DFT results

- CuZn₂P₂O₈(001) surface in P1̄, thickness t = 18.4 Å: HSE06 average nearest-neighbor distance 1.628 Å, film thickness (nucleus to nucleus) 16.87 Å, shortest interatomic contact 1.514 Å
- SnSeTe(010) surface in Pnma, thickness t = 4.0 Å: WC (remark: doubtful: it includes the strain energy of another functional's geometry) specific surface energy 0.30 J/m^2
- TiCo₄Au in F4̄3m, Nb atom occupying a Ti lattice site, 1 in every 4 substituted: r²SCAN (remark: doubtful) lattice parameter along the a axis 6.737 Å, average bond length at the dopant site (16 nearest neighbors) 2.831 Å, lattice volume change on a per-atom basis 0.403 %
- La₂Au₃GaAl₄ in P4̄m2, neutral Al antisite on the La site, 30-atom supercell: r2SCAN+SOC near-Fermi-level density of states (DOS, window half-width ≈ 0.4 eV) 0.405 states/eV per atom